According to HSE06, a neutral Nb-on-Mo antisite defect (NbMo) (next to 3 C and 3 N) in NbMo3C2N2 [P-6m2, no. 187] (32-atom supercell, elemental reference states) (remark: doubtful: it includes the strain energy of another functional's geometry) has a formation enthalpy of -1.1 eV. According to PET-OMAD-S (machine-learned potential), the (110) surface of Sr2Sn2Bi [Cmmm] (8.7 Å film) has a surface energy σ of 0.5 J/m². According to r2SCAN, the (110) surface of La5Cu4Zn [P4/mmm] (7.6 Å film) has a mean density of states in a window of roughly ±0.2 eV centred on EF of 0.965 states/eV per atom. According to r2SCAN+D3(BJ)-ATM, a (10-10)-oriented Sc2TiB6 surface [P6/mmm, no. 191] (4.6 Å thick) has a calculated band gap of 0.0 eV. At the HSE06 level, a sheet of Hf2Zr2S5Te3 shows a mean density of states in a window of roughly ±0.4 eV centred on EF of 0.097 states/eV per atom. According to HSE06, the (110) surface of MgY2Te4 [C2/m] (12.2 Å film) has a surface energy σ of 0.5 J/m². At the r2SCAN level, Hg3Te2S [C2, no. 5] shows a calculated band gap of 0.8 eV. At the PET-MAD-S 1.6 (machine-learned potential) level, Ge substituting for Al in HfPdAgAl [F-43m] (1 in 8) shows a substitution energy of 0.8 eV. According to PBEsol+DMFT, zircon-type LuVO4 has a largest paramagnetic-state d-shell local moment at long times of 0.020 μ_B and a maximum instantaneous local moment of a d shell of 1.477 μ_B. At the r2SCAN level, Eu-site Y (YEu) in Eu2MgSi2O7 [P-42_1m, no. 113] (on 1 of 8 sublattice sites) shows a mean density of states in a window of roughly ±0.4 eV centred on EF of 0.081 states/eV per atom, an electron spin polarization in an energy window around EF of 34.08 %, a total magnetization of the cell of 49.46 μ_B and a maximum local spin moment of 6.864 μ_B. At the r2SCAN level, Zn-site Cu (CuZn) (site 2 of 2) in BeHgZn2S4 [R3m, no. 160] (on 1 of 8 sublattice sites) shows a cell parameter a of 3.761 angstrom, a lattice constant c of 38.09 angstrom, an average bond length at the dopant site (4 nearest neighbors) of 2.266 angstrom and an atomic volume change ΔΩ/Ω0 of -1.224 %. According to HSE06+D3(BJ), SiSbSe3 [R-3, no. 148] has a V/N of 25 Å^3/atom. At the r2SCAN level, a (11-20) film of HfN (~8 Å thick, outermost Hf replaced by Mo) shows a mean density of states in a window of roughly ±0.2 eV centred on EF of 0.453 states/eV per atom. At the PET-OMat-S (machine-learned potential) level, a (100)-oriented Co2Ge3O8 surface [C2/m, no. 12] (14.3 Å thick) shows a surface energy σ of 0.5 J/m². At the SevenNet-0 (machine-learned potential) level, the (11-20) surface of ZrNb3N4 [P-6m2] (6.0 Å film) shows a surface energy σ of 1.7 J/m². At the PET-MAD-S 1.6 (machine-learned potential) level, TiPd2Zn [I4/mmm] shows a bulk modulus K of 144 GPa. According to PBEsol, a (100)-oriented PdCu8 surface [I4/mmm, no. 139] (15.3 Å thick) (remark: doubtful) has a mean density of states in a window of roughly ±0.2 eV centred on EF of 0.362 states/eV per atom. At the r2SCAN level, Ta2Nb2TiC5 [R3m, no. 160] shows a mean density of states in a window of roughly ±0.4 eV centred on EF of 0.316 states/eV per atom. At the SevenNet-l3i5 (machine-learned potential) level, AgBO2 [I-42d, no. 122] shows a stiffness matrix element C44 of 84.79 GPa, a VRH Poisson's ratio of 0.337, an aggregate compressional wave velocity VP of 6.859 km/s, a polycrystalline transverse sound velocity of 3.401 km/s and a θD from the mean sound velocity of 535.7 K. At the LDA level, Cs2BaCd2O4 [C2/m] shows a frequency of the lowest Γ-point optical mode (negative values denote imaginary frequencies) of 48.17 cm-1. At the evGW@r2SCAN level, RbK2Br3 [P1, no. 1] shows a calculated band gap of 7.4 eV. At the PBEsol level, In6PSb5 [C2/m, no. 12] shows a mean density of states in a window of roughly ±0.4 eV centred on EF of 0.537 states/eV per atom. According to BEEF-vdW, Cu-site Au (AuCu) in CuO [P4_2/mmc, no. 131] (on 1 of 16 sublattice sites) has a mean density of states in a window of roughly ±0.4 eV centred on EF of 0.566 states/eV per atom. According to r2SCAN, Ta-site Ag (AgTa) in KTaO3 [Pm-3m, no. 221] (with 12.5% silver) (remark: doubtful: the moment doesn't fit the electron count, so bands are partly filled on this k-mesh) has a calculated maximum bandgap in the neighbourhood of the Fermi energy of 1.435 eV and a calculated energy gap between occupied and unoccupied states of 0.000 eV. In experiments on undoped KTaO3 (perovskite, Pm-3m), the band gap is 3.5 eV. At the r2SCAN+SOC level, Hf4InGaN2 [P-6m2, no. 187] (remark: doubtful: it includes the strain energy of another functional's geometry) shows an E_f of -1.2 eV atom⁻¹. At the HSE06 level, Sc3Cu3SeS5 [P31m, no. 157] shows a calculated band gap of 1.9 eV. At the PET-OMat-S (machine-learned potential) level, TaGe [F-43m, no. 216] shows a V/N of 25 Å^3/atom. According to LDA, a neutral Ru-on-Ta antisite defect (RuTa) in Ta2CrRu [Fm-3m, no. 225] (32-site supercell) has a mean density of states in a window of roughly ±0.4 eV centred on EF of 0.607 states/eV per atom. According to r2SCAN+D3(BJ), Se2S [P21] has a cell parameter a of 4.116 angstrom, a lattice parameter b of 8.276 angstrom and a lattice constant c of 4.760 angstrom. At the HSE06 level, a neutral Li interstitial in Rb3KNa2Bi2 [P3m1] (32-atom cell, from the pure elements) (remark: doubtful: it includes the strain energy of another functional's geometry) shows a formation enthalpy of 0.8 eV. At the r2SCAN level, a (11-20)-oriented InAuSb2 surface [P3m1, no. 156] (4.3 Å thick) shows a surface energy σ of 0.4 J/m². According to TM, a (010)-oriented CsRbTlSb surface [Imm2, no. 44] (9.3 Å thick) (remark: doubtful: it includes the strain energy of another functional's geometry) has a surface energy σ of 0.3 J/m².